Within r2SCAN+D3(BJ), a neutral Ta antisite on the Sn site (site 2 of 2) in tantalum tin selenide (Ta₂Sn₃Se₁₀) (P3̄m1, no. 164) (45-atom simulation cell, with respect to the elemental phases) is found to have a ΔEf of -1.16 eV. A neutral Ga self-interstitial in As₄Ga₆PSb (Cm, no. 8) (36-atom simulation cell, with respect to the elemental phases) was studied in r2SCAN (remark: doubtful), where its ΔEf equals 2.60 eV. A neutral vacant Pt site (next to 2 Ag, 8 Pt and 2 Zr) in Zr-Pt-Ag compound ZrPt₆Ag (P4/mmm, no. 123) (32-atom simulation cell, with respect to the elemental phases) was studied in PET-MAD-S 1.6 (machine-learned potential), where its ΔEf equals 1.61 eV. Within mBEEF, a neutral Y interstitial in Y8InSn5 (I-4) (28-atom cell, from the pure elements) (remark: doubtful: it includes the strain energy of another functional's geometry) is found to have a ΔEf of 2.62 eV. A neutral Au-on-Sr antisite in Sr2PtAuN (P4/mmm) (30-atom cell, from the pure elements) was studied in r2SCAN, where its ΔEf equals 2.97 eV. A neutral interstitial H atom in scandium indium sulfide (Sc₃InS) (Pm3̄m, no. 221) (40-atom simulation cell, with respect to the elemental phases) was studied in r2SCAN+D3(BJ)-ATM, where its ΔEf equals -0.02 eV. A neutral W self-interstitial in vanadium tungsten molybdenum sulfide (V₂WMoS₈) (P6̄m2, no. 187) (36-atom simulation cell, with respect to the elemental phases) was studied in r2SCAN+D3(BJ), where its ΔEf equals 1.45 eV. Within r2SCAN, a neutral vacant La site (next to 2 Ir) in La-Ir-Ga compound La₅IrGa₂ (Pbam, no. 55) (32-atom simulation cell, with respect to the elemental phases) is found to have a ΔEf of 1.89 eV. A neutral interstitial Li atom in cesium silver lead fluoride (CsAgPbF₆) (P312, no. 149) (27-atom simulation cell, with respect to the elemental phases) was studied in PBEsol, where its ΔEf equals -3.17 eV. Within LDA, a neutral vacant As site (site 4 of 7) in indium gallium aluminum arsenide (In₄GaAl₂As₇) (Cm, no. 8) (42-atom simulation cell, with respect to the elemental phases) (remark: doubtful: it includes the strain energy of another functional's geometry) is found to have a ΔEf of 2.80 eV. Within SevenNet-0 (machine-learned potential), a neutral vacant Si site in scandium copper silicide (ScCu₆Si₂) (P4/mmm, no. 123) (36-atom simulation cell, with respect to the elemental phases) (remark: doubtful: it relaxed to a cell whose proportions differ from the given one's by over 8%) is found to have a ΔEf of 1.02 eV. A neutral La self-interstitial in lanthanum indium nitride (La₉In₃N₂) (P3̄m1, no. 164) (28-atom simulation cell, with respect to the elemental phases) was studied in HSE06 (remark: doubtful: it includes the strain energy of another functional's geometry), where its ΔEf equals 3.11 eV. Within HSE06+D3(BJ), a neutral vacant Sn site in cadmium tin bromide (Cd₂SnBr₆) (C2/m, no. 12) (36-atom simulation cell, with respect to the elemental phases) (remark: doubtful: it includes the strain energy of another functional's geometry) is found to have a ΔEf of 1.86 eV. A neutral Gd self-interstitial in gadolinium chloride (Gd₂Cl₃) (C2/m, no. 12) (30-site supercell, μ_Cl at the Cl-rich limit) was studied in r2SCAN, where its ΔEf equals 6.87 eV. A neutral As antisite on the Sc site in As₂O₈ScY (I4̄m2, no. 119) (48-atom simulation cell, with respect to the elemental phases) was studied in PBEsol, where its ΔEf equals 7.68 eV. Within r2SCAN, a neutral Au vacancy (next to 1 Au, 1 Cu and 6 Sn) in AuCuInSn3 (P3m1) (36-atom cell, from the pure elements) is found to have a ΔEf of 0.60 eV.